1. dissociative (e,2e) ionization of gas-phase Ru(C2H4)(CO) to C2H4⁺ and neutral Ru(CO): r²SCAN-D4//ωB97X-D3(BJ) (remark: not checked against measurements; a ground state's spin is unsure) thermochemical onset at 0 K 11.78 eV
2. dissociative electron attachment to gas-phase Co(O2CH) giving O2CH⁻ and Co: B2GP-PLYP-D3(BJ)//ωB97X-D3(BJ) (remark: not checked against measurements; spin-contaminated; an electronic state is unsure) thermochemical onset at 0 K -0.09 eV
3. amorphous In-Ga-Zn-O (In:Ga:Zn = 2:1:1), O atom (bonded to 2 Ga and 2 Zn; 2.92 Å from the defect) at an O vacancy holding one H (charge -1; as H on metal; the missing O was bonded to 2 Ga and 1 Zn; nearest metals Ga at 1.7 Å, Ga at 1.9 Å, Zn at 2.4 Å, Ga at 2.6 Å and Ga at 3.7 Å): HSE06 on r²SCAN geometries (remark: such values missed their lab check; a learned potential made the glass; the structure isn't a minimum in HSE06; metals trap two of the electrons, and in HSE06 such forms are almost never as stable as charge +1) NQCC C_Q for ¹⁷O -3.59 MHz
4. non-crystalline Ga-Zn oxide of metal composition Ga:Zn = 1:5, Ga atom (neighbours O at 1.78, 1.89, 1.89 and 1.90 Å; nearest metal Zn at 2.79 Å; 4.5 Å from the defect) at an O vacancy holding one H (charge 0; as H on metal; the missing O was bonded to 5 Zn; nearest metals Zn at 2.0 Å, Zn at 2.2 Å, Zn at 2.2 Å, Zn at 2.4 Å and Zn at 2.4 Å): LAK on r²SCAN geometries (remark: not checked against measurements; a learned potential made the glass; it may ionize in a larger cell; the isotropic part lacks core polarization; this form is never the stable one in HSE06) isotropic hyperfine coupling a_iso of gallium-69 146 MHz, ⁶⁹Ga principal hyperfine coupling (smallest in magnitude) 142 MHz, gallium-69 principal hyperfine parameter A of intermediate magnitude 142 MHz, ⁶⁹Ga hyperfine coupling Azz (largest-magnitude principal value) 155 MHz
5. silver (Ag) (Fm-3m), freestanding nanowire (growth direction [110], diameter 2.04 nm), 55 atoms per unit cell, T = 300 K, transport along the wire axis: RPBE on rescaled r²SCAN geometries (remark: not checked against measurements; the k-mesh may miscount a channel) ballistic conductance 38.1 G₀, area-normalized ballistic conductance 0.856 ×10¹⁵ S/m², ratio of ballistic conductance per cross-sectional area to that of the bulk 0.988, conductivity relative to bulk at the same constant relaxation time 0.916
6. gas-phase dissociation Hacac⁻ → acac + H⁻, parent molecule: acetylacetone (enol), acac: the neutral radical of the acetylacetonato ligand: ωB97M-V//ωB97X-D3(BJ) (remark: not checked against measurements; more diffuse functions might bind the anion more; the ion is at best metastable; a dipole-bound anion wouldn't show in this basis) energy of dissociation at 0 K 3.09 eV
7. NH2 on O-precovered Mo(110) (8.0 O/nm²), in-plane cell area 1.12 nm²: r²SCAN+rVV10//rev-vdW-DF2 (remark: the same calculation in rev-vdW-DF2 missed its lab check on clean surfaces) formation energy referenced to gas-phase NH3 and H2 -1.11 eV, ΔΔE_ads vs. clean surface (positive = weaker binding) 0.19 eV
8. a free-standing (111) film of 5 cation layers cut from cubic (fluorite, Fm-3m) CeO2, with 1 H2O taken up on each face per 51 Å² cell: r²SCAN+rVV10 (remark: not checked against measurements; sensitive to the arrangement of H; the k-mesh can miss a band edge) E_vac − E_CBM(bulk) averaged over both faces 4.54 eV
9. Cl substituting for Co at the coincidence interface of Si-terminated CoSi2(111) with Ru(0001), one solute atom per 0.86 nm², matched at 7:13 surface cells, rotated by 5.2°, Ru strained by 2% and 2%: DFT (r2SCAN) (remark: not checked against measurements; an idealized interface, with no sites tried inside the Ru) E_seg,min (from a substitutional site in bulk CoSi2, negative if bound) -1.00 eV
10. 2×2 Al adatom structure of clean AlN(000-1), reaction Ga(C2H5)3(g) → Ga(C2H5)2* + C2H5* (dissociative adsorption; Ga(C2H5)2 goes to the N rest atom and C2H5 to the Al adatom) at an adatom and the nearest rest atom (bare Al and bare N), A = 1.00 nm² per surface cell: RPBE//r²SCAN+rVV10 (remark: r2SCAN+rVV10 missed its lab check on barriers) forward reaction barrier from the adsorbed state 0.06 eV, ETS relative to separated reactants -1.13 eV, energy barrier of the reverse step 1.22 eV
11. silicon nitride Si-N scission by HF2⁻ with NH4⁺ (aqueous, cluster model Si(NH2)3-NHSiH3), 3 extra explicit H2O, [preassociated etchant] = 1 M, associative mechanism: ωB97M-V/SMD//B3LYP-D4 (remark: this method missed its lab check; in ωB97M-V/SMD it lies below a neighboring minimum, so is no barrier from that side) Gibbs free energy change from the isolated reactants to the second transition state (hydrogen transfer) at 25 °C -11.1 kJ/mol, Gibbs free energy of the fourth transition state (Si-N bond cleavage) relative to the separated reactants at 25 °C 3.0 kJ/mol
12. bare RuAl(110), surface Ru atom (bonded to 6 Al and 4 Ru, and to Cl of the adsorbate; 0.1 Å above the adsorbate-free surface's top heavy atom; one of 2 alike) beside intact adsorbed SiHCl3, coverage 1.00 per nm²: r²SCAN on r²SCAN+rVV10 geometries (remark: at best metastable, as a reacted form is lower) ground-state Bader charge of Ru -1.65 e, net Bader charge of the core-ionized ruthenium atom, core-hole charge included -1.48 e
13. bare α-quartz SiO2(0001), closed by siloxane bridges, band of the antisymmetric C-H stretch of CH3 bonded to N (the highest in wavenumber of 4 such; one mode per cell) at the reacting site after the step Hf(NEtMe)4 → Hf(NEtMe)3* + NEtMe*, in-plane cell area of 1.4 nm²: r²SCAN+rVV10 (remark: the product may have lower forms) mean bond length ⟨r⟩ of the stretching bonds 1.076 Å, bond-projected interatomic force constant in Cartesian coordinates 33.7 eV/Å²
14. third transition state in the aqueous cleavage of the Si-O bond of Si(OH)F2-OSiH3 (a cluster model of SiO2) by water (helped by H3PO4), 3 further explicit waters, etchant at 1 mol/L, associative path; at this point: H transfer: ωB97M-V/SMD//B3LYP-D4 WBI(Si–O_leaving) 0.47, IAO atomic charge at the Si centre 1.97 e, IAO charge on the leaving O -0.92 e
15. β-Si3N4 (P63/m), Fe on Si's site, charge -1, spin 5/2, about Cs symmetry, nucleus: Fe with 4 N at 1.89 to 1.90 Å, part of the defect and with the most spin: PBEsol on HSE06 geometries (remark: transition-metal guests' couplings missed their lab check; the orbital term is left out, and may be large) A_iso(⁵⁷Fe) -11.4 MHz, anisotropic ⁵⁷Fe hyperfine coupling constant b (A∥ = a + 2b) 0.35 MHz
16. wurtzite zinc oxide, vacancy–Mg defect pair (V(Zn)–Mg(Zn)), charge 0, spin 1, about C1 symmetry, nucleus: Zn with 4 O at 1.94 to 2.01 Å, 5.31 Å from the atom with the most spin: hybrid DFT (HSE06) eQV_zz/h (⁶⁷Zn) 17.3 MHz, ηQ 0.44, spin-up minus spin-down electron count in the atom's Voronoi cell 0.004 electrons, Ns↑ − Ns↓ in the atom's PAW sphere -0.004 electrons, p-orbital spin population in the atom's PAW sphere -0.006 electrons, d-projected spin magnetization within the atom's PAW sphere 0.015 electrons